Calculated properties

Within r2SCAN meta-GGA, a neutral In vacancy defect in SrPdIn in Pnma (In-rich conditions) is found to have a ΔEf without atomic relaxation of 2.04 eV and a change in total magnetic moment of 0.0 μ_B. Within r2SCAN meta-GGA, the (100) facet of LaPdSn in Pnma (terminated by La over Sn) is found to have a half the trace of the surface stress tensor (tensile positive) of 0.9 N/m.